Calculated properties

La4PtNi2Pd (Pmm2) by PBEsol → speed of sound (longitudinal, polycrystalline) 3.386 km/s, transverse sound velocity v_t of the polycrystalline aggregate 1.488 km/s, θ_D from elastic constants 175.4 K